Simulation summary

According to r2SCAN, a Ga atom (bonded to 4 O at 1.80 to 1.90 Å) in InGaZnO4 in a low-density amorphous state at 5.53 g/cm³ (quenched structure 7, no defects) (remark: such values missed their lab check; a learned potential made the glass) has a quadrupole coupling C_Q of ⁷¹Ga of 33.8 MHz and a field-gradient asymmetry η of 0.46.